DFT results

Al10 Fe2 Yb1 (Cmcm) was studied in DFT (r2SCAN), where its volume per atom equals 15.3 Å³ per atom.
Within hybrid DFT (HSE06), Ag1 O2 Sr1 (C2/m) is found to have a calculated bandgap energy of 1.56 eV.
Within DFT (r2SCAN), Ge2 Sc6 Sn1 Te3 (C2/m) is found to have a density of states at the Fermi energy including spin-orbit interaction of 0.16 per eV per atom.
Li1 Na3 O6 Te1 Zn1 (C2) was studied in hybrid DFT (HSE06), where its calculated bandgap energy equals 4.30 eV.